Simulation summary

compound  system  method  remark  result
W(110) (clean surface)  reaction [CH2O]* + Hf(NMe2)4 → NMe2* + [CH2O]Hf(NMe2)3* (Hf(NMe2)4 = tetrakis(dimethylamido)hafnium) at a full inhibitor layer of trimethoxy(propyl)silane (bound by Si(nPr)(OMe)3 → SiC5H13O2* + CH2O* + ½ H2; 2.0 per nm²), 1.48 nm² cell  r²SCAN+rVV10  an unconfirmed saddle  d(Hf–O) of the reacting pair at the TS 2.02 Å; d(Hf–N) of the reacting pair at the TS 3.07 Å; d(N–W) of the reacting pair at the TS 2.12 Å
bare Ru(0001)  reaction [C2H3O2]* + HfCl4 → Cl* + [C2H3O2]HfCl3* at a full inhibitor layer of acetic acid (bound by AcOH → C2H3O2* + ½ H2; 7.6 per nm²), 1.57 nm² cell  r²SCAN+rVV10  -  d(Hf–O) of the reacting pair at the TS 1.95 Å; d(Hf–Cl) of the reacting pair at the TS 3.31 Å; d(Cl–Ru) of the reacting pair at the TS 3.40 Å
amorphous SiO2 with 4.1 OH per nm²  reaction [C2H3O2]* + Hf(MeCp)2Me(OMe) → Me* + [C2H3O2]Hf(MeCp)2(OMe) (Hf(MeCp)2Me(OMe) = methoxo(methyl)bis(methylcyclopentadienyl)hafnium) at a full inhibitor layer of acetic acid (bound by AcOH + OH* → C2H3O2* + H2O; 3.4 per nm²), 1.45 nm² cell  r²SCAN+rVV10  an unconfirmed saddle; one patch of a glass that a learned potential made; the slab has a lower form  d(Hf–O) of the reacting pair at the TS 3.77 Å; d(C–Si) of the reacting pair at the TS 2.41 Å; d(Hf–C) of the reacting pair at the TS 2.41 Å; d(O–Si) of the reacting pair at the TS 1.69 Å
amorphous Si$_3$N$_4$, surface groups: 4.3 NH$_2$/nm² + 4.3 NH/nm²  reaction [C2H3O2]* + Hf(OiPr)4 → OiPr* + [C2H3O2]Hf(OiPr)3 (Hf(OiPr)4 = tetraisopropoxohafnium) at a full inhibitor layer of acetic acid (bound by AcOH + NH2* → C2H3O2* + NH3; 4.3 per nm²), 1.16 nm² cell  r²SCAN+rVV10  one patch of a glass that a learned potential made; the slab has a lower form  shorter of the two reacting Hf-O distances at the TS 2.24 Å; larger reactive Hf-O separation at the transition state 2.28 Å; shorter of the two reacting O-Si distances at the TS 1.82 Å; larger reactive O-Si separation at the transition state 2.35 Å
Cu(111) (clean surface)  reaction [C2F3O2]* + HfCp(NMe2)3 → NMe2* + [C2F3O2]Hf(C5H5)(NMe2)2* (HfCp(NMe2)3 = (cyclopentadienyl)tris(dimethylamido)hafnium) at a full inhibitor layer of CF3COOH (bound by CF3COOH → C2O2F3* + ½ H2; 6.1 per nm²), 1.48 nm² cell  r²SCAN+rVV10  a surface atom is drawn up, over an unknown barrier; an unconfirmed saddle; its electronic state is in doubt  d(Hf–O) of the reacting pair at the TS 2.30 Å; d(Hf–N) of the reacting pair at the TS 3.60 Å; d(N–Cu) of the reacting pair at the TS 1.80 Å; d(O–Cu) of the reacting pair at the TS 2.48 Å
amorphous HfO2 with 6.7 OH per nm²  reaction HfCl4 → HfCl3* + Cl* at a full inhibitor layer of butanethiol (bound by BuSH + OH* → C4H9S* + H2O; 3.3 per nm²), less one molecule per cell,, 1.19 nm² cell  r²SCAN+rVV10  one patch of a glass that a learned potential made  d(Hf–O) of the reacting pair at the TS 2.76 Å; shorter of the two reacting Cl-Hf distances at the TS 2.85 Å; larger reactive Cl-Hf separation at the transition state 3.05 Å
amorphous InGaZnO$_4$ film surface with an areal OH density of 6.9/nm²  reaction HfCl4 → HfCl3* + Cl* at a full inhibitor layer of aniline (bound by aniline + OH* → C6H6N* + H2O; 4.3 per nm²), 1.16 nm² cell  r²SCAN+rVV10  an unconfirmed saddle; one patch of a glass that a learned potential made; the slab has a lower form  d(Hf–O) of the reacting pair at the TS 2.12 Å; d(Cl–Ga) of the reacting pair at the TS 2.77 Å; d(Hf–Cl) of the reacting pair at the TS 3.32 Å; d(O–Ga) of the reacting pair at the TS 1.94 Å
wurtzite CoO(0001) with 5.7 bridging OH per nm² (a model of cobalt's native oxide)  reaction [C2H3O2]* + HfCl4 → Cl* + [C2H3O2]HfCl3* at a full inhibitor layer of acetic acid (bound by AcOH + OH* → C2H3O2* + H2O; 5.7 per nm²), 1.40 nm² cell  r²SCAN+rVV10  an unconfirmed saddle  d(Hf–O) of the reacting pair at the TS 3.05 Å; d(Cl–Co) of the reacting pair at the TS 3.52 Å; d(Hf–Cl) of the reacting pair at the TS 2.37 Å; d(O–Co) of the reacting pair at the TS 2.08 Å
Cu2O(100) with 5.6 bridging OH per nm² (a model of copper's native oxide)  reaction HfCl4 → HfCl3* + Cl* at a full inhibitor layer of ethanol (bound by EtOH + OH* → C2H5O* + H2O; 5.6 per nm²), less one molecule per cell,, 1.43 nm² cell  r²SCAN+rVV10  -  d(Hf–O) of the reacting pair at the TS 2.11 Å; d(Cl–Cu) of the reacting pair at the TS 2.58 Å; d(Hf–Cl) of the reacting pair at the TS 2.47 Å; d(O–Cu) of the reacting pair at the TS 2.28 Å
Co(0001) (clean surface)  reaction [C5H7O2]* + Hf(NMe2)4 → NMe2* + [C5H7O2]Hf(NMe2)3* (Hf(NMe2)4 = tetrakis(dimethylamido)hafnium) at a full inhibitor layer of acetylacetone (enol) (bound by Hacac → C5H7O2* + ½ H2; 2.7 per nm²), 1.47 nm² cell  r²SCAN+rVV10  an unconfirmed saddle  d(Hf–O) of the reacting pair at the TS 2.15 Å; d(Hf–N) of the reacting pair at the TS 3.27 Å; d(N–Co) of the reacting pair at the TS 1.96 Å
amorphous Al$_2$O$_3$ film surface with an areal OH density of 7.2/nm²  reaction [C2H3O2]* + HfCl4 → Cl* + [C2H3O2]HfCl3* at a full inhibitor layer of acetic acid (bound by AcOH + OH* → C2H3O2* + H2O; 5.4 per nm²), 1.11 nm² cell  r²SCAN+rVV10  one patch of a glass that a learned potential made; the reference layer relaxed to a lower form; the slab has a lower form  d(Hf–O) of the reacting pair at the TS 2.32 Å; d(Cl–Al) of the reacting pair at the TS 2.44 Å; d(Hf–Cl) of the reacting pair at the TS 3.35 Å